Computed values

| crystal | symmetry | case | theory | remark | formation energy [eV per atom] |
|---|---|---|---|---|---|
| YCu4Zn2 | I4/mmm | - | r2SCAN+SOC | doubtful: it includes the strain energy of another functional's geometry | -0.2 |
| monoclinic Zr2TaNbSe4Te4 | C2/m, no. 12 | - | rVV10 | - | -0.8 |
| rhombohedral HgInPSe | R3m, no. 160 | - | BEEF-vdW | doubtful: it includes the strain energy of another functional's geometry | -0.1 |
| monoclinic Au2Ag8In | C2/m, no. 12 | - | AM05 | doubtful: it includes the strain energy of another functional's geometry | 0.0 |
| monoclinic Pb4Sn4Se2Te3S3 | Pm, no. 6 | - | DFT-PBEsol | - | -0.4 |
| AlB7Sb8 | Imm2 | - | DFT-r2SCAN | - | 0.5 |
| orthorhombic ZnAlGaSe4 | Imma, no. 74 | - | DFT-PBEsol | - | -0.7 |
| monoclinic IrCu | C2/m, no. 12 | - | MS-B86bl | doubtful: it includes the strain energy of another functional's geometry | 0.2 |
| tetragonal Fe2MnGeN | I4/mcm, no. 140 | - | DFT-PBEsol | - | -0.3 |
| ZnGa2Se3Te | C2 | - | DFT (LDA) | - | -0.5 |
| HgAsP | P3m1 | - | mBEEF | doubtful: it includes the strain energy of another functional's geometry | 0.1 |
| monoclinic PdAuCuSn4 | P2/m, no. 10 | - | DFT-PBEsol | - | -0.2 |
| KLiTlSb | R3m | - | DFT (LDA) | doubtful: it includes the strain energy of another functional's geometry | -0.4 |
| Ba2UMnS2O4 | I4/mmm | - | SOGGA | - | -2.3 |
| monoclinic Cs2CdGeS2O2 | C2, no. 5 | - | DFT-r2SCAN | - | -1.3 |
| trigonal Mn2NiO8 | P-3, no. 147 | - | rVV10 | - | -1.3 |
| Ir5RhPt2Al8 | Fmmm | - | DFT-HSE06 | - | -1.1 |
| MoReS4 | Pm | - | HSE06+D3(BJ) | doubtful: it includes the strain energy of another functional's geometry | -0.8 |
| Mo3Al8 | C2/m | - | DFT-PBEsol | - | -0.3 |
| monoclinic BaMg3Ga2 | C2/m, no. 12 | - | DFT-r2SCAN | - | -0.3 |
| monoclinic Cu2TiTe3 | P21/m, no. 11 | atomically thin sheet, 1 layer | r2SCAN+D3(BJ) | - | -0.4 |
| tetragonal Ba5Mg | P4/mmm, no. 123 | - | r2SCAN+D3(BJ) | - | 0.0 |
| hexagonal RhNi3 | P63/mmc, no. 194 | - | r2SCAN-L | doubtful: it includes the strain energy of another functional's geometry | 0.0 |
| tetragonal SrBe2PAs | I4mm, no. 107 | - | DFT (LDA) | doubtful: it includes the strain energy of another functional's geometry | -0.7 |
| orthorhombic HfSe5 | Cmcm, no. 63 | atomically thin sheet, 1 layer | HSE06+D3(BJ) | doubtful: it includes the strain energy of another functional's geometry | -0.6 |
| cubic ScRuNiZn | F-43m, no. 216 | - | BLYP | doubtful: it includes the strain energy of another functional's geometry | -0.3 |
| rhombohedral Co2Pt2Ni3 | R-3m, no. 166 | - | PET-OMat-S (machine-learned potential) | - | 0.0 |
| tetragonal Cd2ZnSeTe2 | I-4m2, no. 119 | - | rVV10 | doubtful: it includes the strain energy of another functional's geometry | -0.4 |
| SrCF | C2/m | - | DFT-r2SCAN | - | -2.2 |
| monoclinic ScTeSe4 | C2/m, no. 12 | - | HSE06+D3(BJ) | doubtful: it includes the strain energy of another functional's geometry | -0.7 |
| triclinic Cr3W3Os2S8 | P1, no. 1 | - | DFT-r2SCAN | - | -0.3 |
| tetragonal MgNi4As2 | P42/mnm, no. 136 | - | DFT-PBEsol | - | -0.4 |